Computed values

At the r2SCAN level, the (40-1) face of palladium telluride Pd$_{13}$Te$_2$ (space group C2/m) shows a WF of 5.0 eV.